B$_2$BaF$_2$O$_3$ [C2]
functional: r2SCAN
V/N: 11 Å^3/atom